BEEF-vdW on rev-vdW-DF2 geometries gives an ordered monolayer of the amine C12H27N (R-NH2 → RNH2*, R = dodecyl) on bare tetragonal W2N(001), of the β-Mo2N type (5.46 molecules per nm², 1 per cell) (remark: not checked against measurements) a work function of the surface without the monolayer of 4.18 eV.

BEEF-vdW on rev-vdW-DF2 geometries gives an ordered monolayer of the carboxylic acid C12H22O2 (R-COOH → RCOO* + ½ H2, R = undec-10-enyl) on pristine W(110) (4.72 molecules per nm², 1 per cell) (remark: not checked against measurements) a work function of the surface without the monolayer of 5.07 eV.

rev-vdW-DF2 predicts that an ordered monolayer of C6H6O (R-OH → RO* + ½ H2, R = phenyl) on bare Mo(110) (3.58 molecules per nm², 1 per cell) (remark: not checked against measurements) has a work function of the surface without the monolayer of 4.85 eV.

r2SCAN+rVV10 on rev-vdW-DF2 geometries predicts that an ordered monolayer of the alkyne C14H26 (R-C≡CH → RCC* + ½ H2, R = dodecyl) on pristine Al(111) (3.63 molecules per nm², 1 per cell) (remark: not checked against measurements) has a work function of the surface without the monolayer of 4.17 eV.

optB88-vdW on rev-vdW-DF2 geometries gives an ordered monolayer of the phosphonic acid C6H2F5O3P (R-PO(OH)2 → RPO3H* + ½ H2, R = pentafluorophenyl) on bare Ru(0001) (3.97 molecules per nm², 2 per cell) (remark: not checked against measurements; noisy by about 0.05 eV) a work function of the surface without the monolayer of 5.32 eV.

optB88-vdW on rev-vdW-DF2 geometries gives an ordered monolayer of the phosphonic acid C2H7O3P (R-PO(OH)2 → RPO3H* + ½ H2, R = ethyl) on pristine Ta(110) (5.21 molecules per nm², 2 per cell) (remark: not checked against measurements; noisy by about 0.05 eV) a work function of the surface without the monolayer of 4.99 eV.

BEEF-vdW on rev-vdW-DF2 geometries predicts that an ordered monolayer of the phosphonic acid C18H39O3P (R-PO(OH)2 → RPO3H* + ½ H2, R = octadecyl) on bare θ-TaN(0001), ending in Ta (3.36 molecules per nm², 1 per cell) (remark: not checked against measurements) has a work function of the surface without the monolayer of 5.25 eV.

rev-vdW-DF2 gives an ordered monolayer of the amine C12H27N (R-NH2 → RNH2*, R = dodecyl) on adsorbate-free RuO2(110) (3.4 molecules per nm², 2 per cell) (remark: not checked against measurements; r2SCAN+rVV10's magnetism here may be an artefact) a work function of the surface without the monolayer of 5.68 eV.

optB88-vdW on rev-vdW-DF2 geometries gives an ordered monolayer of the sulfonic acid C6H6O3S (R-SO3H → RSO3* + ½ H2, R = phenyl) on bare NiAl(110) (3.46 molecules per nm², 2 per cell) (remark: not checked against measurements; noisy by about 0.05 eV) a work function of the surface without the monolayer of 4.89 eV.

optB88-vdW on rev-vdW-DF2 geometries predicts that an ordered monolayer of the phosphonic acid C6H6F9O3P (R-PO(OH)2 → RPO3H* + ½ H2, R = 1H,1H,2H,2H-perfluorohexyl) on pristine Co(0001) (3.81 molecules per nm², 2 per cell) (remark: not checked against measurements; noisy by about 0.05 eV) has a work function of the surface without the monolayer of 5.23 eV.

r2SCAN+rVV10 on rev-vdW-DF2 geometries gives an ordered monolayer of the carboxylic acid C5H10O2 (R-COOH → RCOO* + ½ H2, R = butyl) on bare CoSi2(111), ending in a Si-Co-Si trilayer (5.47 molecules per nm², 2 per cell) (remark: not checked against measurements) a work function of the surface without the monolayer of 5.34 eV.

optB88-vdW on rev-vdW-DF2 geometries predicts that an ordered monolayer of the alcohol C4H10O (R-OH → RO* + ½ H2, R = butyl) on pristine Au(111) (3.92 molecules per nm², 2 per cell) (remark: not checked against measurements; noisy by about 0.05 eV; without the herringbone reconstruction) has a work function of the surface without the monolayer of 5.50 eV.

optB88-vdW on rev-vdW-DF2 geometries predicts that an ordered monolayer of the phosphonic acid C6H7O3P (R-PO(OH)2 → RPO3* + H2, R = phenyl) on pristine Rh(111) (3.22 molecules per nm², 1 per cell) (remark: not checked against measurements; noisy by about 0.05 eV) has a work function of the surface without the monolayer of 5.47 eV.

optB88-vdW on rev-vdW-DF2 geometries gives an ordered monolayer of the alkyne C14H26 (R-C≡CH → RCC* + ½ H2, R = dodecyl) on adsorbate-free RuAl(110) (5.32 molecules per nm², 2 per cell) (remark: not checked against measurements; r2SCAN+rVV10's magnetism here may be an artefact; noisy by about 0.05 eV) a work function of the surface without the monolayer of 4.91 eV.

r2SCAN+rVV10 on rev-vdW-DF2 geometries gives an ordered monolayer of the thiol C2H6S (R-SH → RS* + ½ H2, R = ethyl) on pristine Ir(111) (4.49 molecules per nm², 2 per cell) (remark: not checked against measurements) a work function of the surface without the monolayer of 5.64 eV.

optB88-vdW on rev-vdW-DF2 geometries predicts that an ordered monolayer of the amine C4H11N (R-NH2 → RNH2*, R = butyl) on bare WC(0001), ending in W (5.47 molecules per nm², 2 per cell) (remark: not checked against measurements; noisy by about 0.05 eV) has a work function of the surface without the monolayer of 5.08 eV.

rev-vdW-DF2 predicts that an ordered monolayer of the phosphonic acid C8H19O3P (R-PO(OH)2 → RPO3H* + ½ H2, R = octyl) on pristine Cu(110) (3.19 molecules per nm², 2 per cell) (remark: not checked against measurements) has a work function of the surface without the monolayer of 4.73 eV.

optB88-vdW on rev-vdW-DF2 geometries predicts that an ordered monolayer of the amine C4H11N (R-NH2 → RNH2*, R = butyl) on adsorbate-free TiC(100) (3.57 molecules per nm², 1 per cell) (remark: not checked against measurements; noisy by about 0.05 eV) has a work function of the surface without the monolayer of 4.70 eV.

optB88-vdW on rev-vdW-DF2 geometries predicts that an ordered monolayer of the alkyne C8H6 (R-C≡CH → RCC* + ½ H2, R = phenyl) on bare Ag(111) (4.63 molecules per nm², 2 per cell) (remark: not checked against measurements; noisy by about 0.05 eV) has a work function of the surface without the monolayer of 4.79 eV.

BEEF-vdW on rev-vdW-DF2 geometries predicts that an ordered monolayer of the carboxylic acid C11H5F17O2 (R-COOH → RCOO* + ½ H2, R = 1H,1H,2H,2H-perfluorodecyl) on pristine Nb(110) (3.72 molecules per nm², 2 per cell) (remark: not checked against measurements) has a work function of the surface without the monolayer of 4.67 eV.

BEEF-vdW on rev-vdW-DF2 geometries gives an ordered monolayer of the thiol C18H38S (R-SH → RS* + ½ H2, R = octadecyl) on bare Mo2N(001) in its β phase (3.69 molecules per nm², 2 per cell) (remark: not checked against measurements; r2SCAN+rVV10's magnetism here may be an artefact) a work function of the surface without the monolayer of 4.06 eV.

r2SCAN+rVV10 on rev-vdW-DF2 geometries gives an ordered monolayer of the sulfonic acid C6H6O3S (R-SO3H → RSO3* + ½ H2, R = phenyl) on pristine Pt(111) (5 molecules per nm², 2 per cell) (remark: not checked against measurements) a work function of the surface without the monolayer of 5.83 eV.

BEEF-vdW on rev-vdW-DF2 geometries gives an ordered monolayer of the thiol C12H26S (R-SH → RS* + ½ H2, R = dodecyl) on bare Ti(0001) (5.39 molecules per nm², 2 per cell) (remark: not checked against measurements; r2SCAN+rVV10's magnetism here may be an artefact) a work function of the surface without the monolayer of 4.53 eV.

optB88-vdW on rev-vdW-DF2 geometries predicts that an ordered monolayer of the amine C4H11N (R-NH2 → RNH2*, R = butyl) on pristine Ni(111) (3.85 molecules per nm², 1 per cell) (remark: not checked against measurements; noisy by about 0.05 eV) has a work function of the surface without the monolayer of 5.39 eV.